Computed values

Task: estimate the r²SCAN+D3(BJ)-ATM result for Al4LaO12Y3 [Im-3m] (remark: doubtful: the cell and its end members may not have kept one structure).
Answer: energy of mixing from LaAlO3 and YAlO3 in the Pm-3m structure 4.266 meV/atom

Task: estimate the PBEsol result for Al4La3O12Y [Im-3m] (remark: doubtful: the cell and its end members may not have kept one structure).
Answer: energy of mixing from LaAlO3 and YAlO3 in the Pm-3m structure 2.962 meV/atom

Q: What does PBEsol give for LaYAl2O6 [P4/mmm]?
A: The energy of mixing from LaAlO3 and YAlO3 in the Pm-3m structure is 3.775 meV/atom.